Calculated properties

| compound | space group | case | method | remark | ²⁹Si a_iso [MHz] | anisotropic part b of the silicon-29 hyperfine interaction (where A∥ = a + 2b) [MHz] |
|---|---|---|---|---|---|---|
| Si | - | divacancy, charge -1, spin 1/2, about Cs symmetry, nucleus: Si with 4 Si at 2.36 to 2.37 Å, 3.9 Å from the atom with the most spin, mean of 2 alike | PBEsol on HSE06 geometries | the ground state is unsure; may not be the lowest state of this charge; another electronic state than HSE06's; may be spin-contaminated; not the lowest state that a search found; the isotropic part lacks core polarization | -0.62 | -0.19 |
| 4H-SiC | P63mc | P on C's site next to a vacancy of C, 4H polytype, charge +2, spin 1/2, on the quasi-cubic site of C and the quasi-cubic site of C, about C1 symmetry, nucleus: Si with 3 C at 1.83 to 1.87 Å, with the most spin | HSE06 hybrid DFT | the isotropic part lacks core polarization | -101 | -22.3 |